DFT results

Task: estimate the Boltzmann equation in r2SCAN+rVV10 result for Mg2Ga2S5 (P-3m1).
Answer: fractional contribution of intermode tunnelling to κ_ph at T = 300 K from the phonon Boltzmann equation in r2SCAN 1.84 % and mode-averaged phonon linewidth normalized by frequency at 300 K in r2SCAN with van der Waals corrections 1.4 %

Q: What does Boltzmann equation in r2SCAN give for monoclinic HfO2 (P21/c, monoclinic)?
A: The fractional contribution of intermode tunnelling to κ_ph at T = 300 K from the phonon Boltzmann equation in r2SCAN is 2.87 %, the lattice thermal conductivity anisotropy ratio κ_max/κ_min at 300 K (BTE, r2SCAN) is 1.34, the lowest principal lattice thermal conductivity at 300 K from the phonon Boltzmann equation with r2SCAN force constants is 10.30 W m⁻¹ K⁻¹, the average relative linewidth ⟨Γ/ω⟩ at 300 K from the r2SCAN phonon Boltzmann equation is 1.39 % and the average κ_L (r2SCAN, 300 K) is 12.34 W m⁻¹ K⁻¹.
Experimentally, it has a thermal conductivity of 1.14 W/(m K) (monoclinic).

Q: What does Boltzmann equation in r2SCAN give for Ga2Si2O7 (P21/c, monoclinic)?
A: The fractional contribution of intermode tunnelling to κ_ph at T = 300 K from the phonon Boltzmann equation in r2SCAN is 3.67 %, the κ_L,max/κ_L,min (r2SCAN, 300 K) is 1.33, the lattice thermal conductivity along the least conductive direction at 300 K (r2SCAN) is 8.67 W m⁻¹ K⁻¹, the mean relative phonon linewidth at 300 K (r2SCAN) is 1.5 % and the isotropic average of the lattice thermal conductivity tensor at 300 K (Boltzmann transport, r2SCAN meta-GGA) is 10.22 W m⁻¹ K⁻¹.

Task: estimate the Boltzmann equation in r2SCAN result for orthorhombic LaGaO3.
Answer: fractional contribution of intermode tunnelling to κ_ph at T = 300 K from the phonon Boltzmann equation in r2SCAN 13.00 %, lattice thermal conductivity anisotropy ratio κ_max/κ_min at 300 K (BTE, r2SCAN) 1.39, lowest principal lattice thermal conductivity at 300 K from the phonon Boltzmann equation with r2SCAN force constants 3.86 W m⁻¹ K⁻¹, mean relative phonon linewidth at 300 K (r2SCAN) 3.0 % and isotropic average of the lattice thermal conductivity tensor at 300 K (Boltzmann transport, r2SCAN meta-GGA) 4.69 W m⁻¹ K⁻¹

Task: estimate the Boltzmann equation in r2SCAN result for MgCd3S4 (P-43m, cubic).
Answer: fractional contribution of intermode tunnelling to κ_ph at T = 300 K from the phonon Boltzmann equation in r2SCAN 1.53 %, lattice thermal conductivity anisotropy ratio κ_max/κ_min at 300 K (BTE, r2SCAN) 1.00, lowest principal lattice thermal conductivity at 300 K from the phonon Boltzmann equation with r2SCAN force constants 8.84 W m⁻¹ K⁻¹, average relative linewidth ⟨Γ/ω⟩ at 300 K from the r2SCAN phonon Boltzmann equation 1.43 % and average κ_L (r2SCAN, 300 K) 8.84 W m⁻¹ K⁻¹

Task: estimate the Boltzmann equation in r2SCAN result for MgAl10O16 (R3m, rhombohedral).
Answer: fractional contribution of intermode tunnelling to κ_ph at T = 300 K from the phonon Boltzmann equation in r2SCAN 6.02 %, lattice thermal conductivity anisotropy ratio κ_max/κ_min at 300 K (BTE, r2SCAN) 1.03, lowest principal lattice thermal conductivity at 300 K from the phonon Boltzmann equation with r2SCAN force constants 25.18 W m⁻¹ K⁻¹, average relative linewidth ⟨Γ/ω⟩ at 300 K from the r2SCAN phonon Boltzmann equation 0.81 % and average κ_L (r2SCAN, 300 K) 25.8 W m⁻¹ K⁻¹

Q: What does Boltzmann equation in r2SCAN give for Zn2Ge3O8 (P4332, cubic)?
A: The fractional contribution of intermode tunnelling to κ_ph at T = 300 K from the phonon Boltzmann equation in r2SCAN is 4.65 %, the lattice thermal conductivity anisotropy ratio κ_max/κ_min at 300 K (BTE, r2SCAN) is 1.00, the lattice thermal conductivity along the least conductive direction at 300 K (r2SCAN) is 10.97 W m⁻¹ K⁻¹, the average relative linewidth ⟨Γ/ω⟩ at 300 K from the r2SCAN phonon Boltzmann equation is 1.44 % and the isotropic average of the lattice thermal conductivity tensor at 300 K (Boltzmann transport, r2SCAN meta-GGA) is 10.97 W m⁻¹ K⁻¹.

Task: estimate the Boltzmann equation in r2SCAN result for SrCd4O5 (I4/m).
Answer: fractional contribution of intermode tunnelling to κ_ph at T = 300 K from the phonon Boltzmann equation in r2SCAN 10.12 %, lattice thermal conductivity anisotropy ratio κ_max/κ_min at 300 K (BTE, r2SCAN) 1.19, lowest principal lattice thermal conductivity at 300 K from the phonon Boltzmann equation with r2SCAN force constants 4.14 W m⁻¹ K⁻¹, mean relative phonon linewidth at 300 K (r2SCAN) 6.2 % and isotropic average of the lattice thermal conductivity tensor at 300 K (Boltzmann transport, r2SCAN meta-GGA) 4.68 W m⁻¹ K⁻¹